{"formula": "bare monoclinic ZrO2(-111)", "case": "surface Zr atom (bonded to 6 O, and to Cl of the adsorbate; 1.3 Å below the adsorbate-free surface's top heavy atom; one of 3 alike) beside reacted SiMe2Cl2 (split into C2H6ClSi (on O and Zr) and Cl (on Zr)), coverage 0.75 per nm²", "xc": "PBEsol ΔSCF on r²SCAN+rVV10 geometries", "remark": "its lab check passed, but had no case like this; other products may be lower; less sure for a transition metal in a compound", "Zr 3d5/2 chemical shift referenced to the substrate's own Zr 3d5/2 line [eV]": 0.07}